DFT results

Compound, Theory, Remark, Result
Rh3Se8 on AlAs(001), r2SCAN with HSE06 band edges, this method failed its lab check, φBn 1.00 eV; φBp 0.99 eV
cubic Laves phase ZrW2(110)/tetragonal Si3Ge(112) [diamond structure (110)] interface, r2SCAN+rVV10 with HSE06 band edges, this method failed a lab check: a barrier's change between two metals on one substrate, φBn 0.22 eV; φBp 0.60 eV
ZrMo2 on AlP(001), r2SCAN with HSE06 band edges, this method failed its lab check, φBn 0.49 eV; φBp 1.77 eV
ZrNi2Ga on SiGe(100), r2SCAN with HSE06 band edges, this method failed its lab check, φBn 0.60 eV; φBp 0.43 eV
Cd(0001) bonded to zircon-structured HfSiO4(101), r2SCAN+rVV10 with HSE06 band edges, -, φBn 3.13 eV
Tl on InAlP2(001), r2SCAN with HSE06 band edges, this method failed a lab check: a barrier's change between two contacts on one III–V crystal; this method failed a lab check: a barrier's change between two nitrides or other such compounds on Si or Ge, φBn 1.40 eV; φBp 0.83 eV
CoSn2 on Ge(100), r2SCAN with HSE06 band edges, this method failed its lab check, φBn 0.65 eV; φBp 0.00 eV
ML ZrSe3 contacted by ZrN(100), r2SCAN+rVV10 with HSE06 band edges, "the sheet didn't stay whole; this method failed a lab check: a barrier's change between two contacts, against spectra", φBn 0.211 eV; φBp 1.013 eV